First-principles data

| Formula | Symmetry | System | Functional | Remark | Result |
|---|---|---|---|---|---|
| GaAlO3 | R-3 | (0001) surface, 17.9 Å film | DFT-PBE | - | EA 2.91 eV |
| TiCoNiSi<sub>6</sub> | Cm | - | DFT (LDA) | - | average DOS within approximately ±0.4 eV of the Fermi level 0.315 states/eV per atom |
| In4GaP2As3 | Imm2 | - | DFT-PBE | - | Debye temperature from elastic wave velocities 268.5 K |
| Mo<sub>2</sub>S<sub>3</sub>Te | P3m1 | neutral Mo monovacancy (next to 3 S and 3 Te), 24-atom host supercell | r2SCAN+D3(BJ) | doubtful: the moment doesn't fit the electron count, so bands are partly filled on this k-mesh | net spin magnetic moment per cell 0.751 μ_B; largest local magnetic moment (spin contribution) 0.140 μ_B |
| zinc-blende SiGe | F-43m | (110) surface, 11.7 Å film, hydrogen-capped | DFT-PBEsol | - | film thickness t between the outermost non-hydrogen atom centers 9.732 Å; smallest separation between two non-hydrogen atoms 2.382 Å |
| HfVSe<sub>2</sub>Te<sub>2</sub> | Pm | - | PBE+D3(BJ) | - | mean layer spacing 6.287 Å |
| (110)-oriented rocksalt nickel monoxide surface | - | slab thickness = 7.2 Å | DFT (LDA) | doubtful | surface formation energy 1.30 J m⁻² |
| (010)-oriented Ge<sub>2</sub>SiN<sub>4</sub> surface | P2<sub>1</sub>/m | slab thickness = 7.6 Å | HSE06@PBE | - | ionization potential (IP) 6.75 eV |